Computed values

non-crystalline In–Ga–Zn oxide with [In]:[Ga]:[Zn] = 1:2:1, O atom (neighbours Zn at 2.06 Å (which has 4 O), Zn at 2.06 Å (4 O), In at 2.17 Å (5 O), In at 2.19 Å (5 O); 2.94 Å from the defect) at an O vacancy holding one H (charge 0; as H on metal; the missing O was bonded to 3 In and 1 Ga; nearest metals Ga at 2.2 Å, In at 2.4 Å, In at 2.5 Å, In at 2.6 Å and Zn at 3.1 Å) by LAK on r2SCAN geometries (remark: a learned potential made the glass; it may ionize in a larger cell; this form is never the stable one in HSE06) → net s spin on the atom (in its PAW sphere) 0.011 electrons, net p spin on the atom (in its PAW sphere) 0.082 electrons
InMe3 adsorbed on bare monoclinic HfO2(001), coverage 0.95 per nm², intact by RPBE-D3//r2SCAN+rVV10 (remark: not checked against measurements; the surface is metastable, as it has a lower form) → adsorption energy (negative if bound) -1.18 eV
α-cristobalite SiO$_{2}$(101) with 4.9 Q³ silanols/nm², C atom (in C7H15N2, which has no bond to the surface; bonded to 3 H and N; one of 2 alike) of reacted N,N'-dimethyl-2,4-pentanediimine (enamine) (turned into C7H15N2 (with H from the slab, with no bond to the surface)), 0.61 nm⁻² coverage by HSE06 ΔSCF on r2SCAN+rVV10 geometries (remark: not checked against measurements; other products may be lower) → core-level C 1s binding-energy shift (relative to C bonded to 3 H and N in gaseous Hnacnac, 1.45 Å from its heavy neighbour) 1.11 eV
4H-SiC (space group P63mc), Gd on Si's site, 4H polytype, quasi-cubic (k) Si site, charge -1, no free-carrier scattering, 1e20 defects/cm³, averaged over directions by HSE06 (partly with r2SCAN force constants) + T-matrix and Boltzmann transport (remark: the same calculation in r2SCAN missed its lab check on dopants that give free carriers; the defect's scattering is probably a little low; from a small supercell, whose images affect the defect strongly) → lattice thermal conductivity at 300 K (free paths limited by boundaries to 20 nm) 25.9 W/(m K), lattice thermal conductivity at 300 K (free paths limited by boundaries to 100 nm) 55.1 W/(m K), lattice thermal conductivity at 300 K (free paths limited by boundaries to 1000 nm) 83.6 W/(m K)